Computed values

crystal	symmetry	system	method	remark	result
aqueous cleavage of the Si-O bond of SiF2-O in the ring SiF2O(SiH2O)4 (a cluster model of SiO2) by water	-	associative reaction in pure water with 3 more waters included explicitly	LC-ωPBE-D3(BJ)/SMD//B3LYP-D4	this method missed its lab check; the change with temperature is unreliable	log₁₀(k_TST/s⁻¹) per bond (pure H₂O, 80 °C) 5.4; log₁₀(k_TST/s⁻¹) per bond (pure H₂O, 160 °C) 5.2
β-Si3N4(0001) with 6.0 OH/nm² and 6.0 NH/nm²	-	reaction O-H* + MoCl5 → O-MoCl4* + HCl at a full inhibitor layer of (dimethylamino)trimethylsilane (bound by SiMe3(NMe2) + H* → SiC3H9* + C2H7N; 2.0 per nm²), 1.50 nm² of surface per supercell	HSE06-D3(BJ)//r2SCAN+rVV10	not checked against measurements; the slab has a lower form	overall reaction energy, separated reactants to separated products 0.46 eV
NiSi	Pnma, no. 62	MnP prototype, b < a < c setting, pure shear stress on (010) along [100], other strains free to relax	r²SCAN	not checked against measurements; not well converged with the k-mesh, so an early peak may not be real	critical engineering shear strain at the stress peak 16.4 %
bare Ru(0001) surface	-	bis(acetylacetonato)dicarbonylruthenium adsorbed on a full inhibitor layer of aniline (bound by aniline → C6H6N* + ½ H2; 1.9 per nm²), 10 Pa gas pressure, 1.57 nm² cell	transition-state theory on r2SCAN+rVV10	not checked against measurements; with estimated vibrations	base-10 logarithm of the equilibrium fractional coverage of the intact adsorbate at 250 °C, without reactions 0.0
wurtzite AlN	P6_3mc, no. 186	aluminum-site vacancy paired with nitrogen-site sulfur, charge -2, atom: Al with 3 N at 1.87 to 1.88 Å and 1 S at 2.20 Å, 2.2 Å from the defect	r²SCAN	-	ground-state Bader charge of Al 2.37 e; defect-induced change in the Bader charge on aluminum -0.03 e
isolated neutral W–Au atom pair	-	lowest-energy electronic state found	scalar-relativistic r2SCAN	-	highest occupied orbital eigenvalue εH at 0.45 Å -3.39 eV; highest occupied orbital eigenvalue εH at 0.5 Å -3.97 eV; highest occupied orbital eigenvalue εH at 0.6 Å -4.28 eV; highest occupied orbital eigenvalue εH at 0.7 Å -4.78 eV; highest occupied orbital eigenvalue εH at 0.8 Å -4.92 eV; highest occupied orbital eigenvalue εH at 0.9 Å -4.91 eV
Hf0.5Zr0.5O2:Al,Ta (6.25 and 6.25 cat%, respectively) in the monoclinic P21/c phase	-	film constrained in plane to the (001) net of the polar phase, biaxially strained by +2%, own lowest-energy orientation, alloy modeled by one Hf14Zr14Al2Ta2O64 SQS	LDA	not checked against measurements	pseudocubic lattice parameter, shortest axis 5.050 angstrom; intermediate pseudo-cubic cell parameter 5.058 angstrom; maximum pseudocubic lattice parameter 5.297 angstrom
YAl3N4	Cm, no. 8	ruthenium at an interstitial site, chemically ordered alloy	r²SCAN	-	Bader charge of the Ru atom in charge state 0 -0.52 e; Bader charge of the Ru atom in charge state -1 -1.00 e; Bader charge of the Ru atom in charge state -2 -1.45 e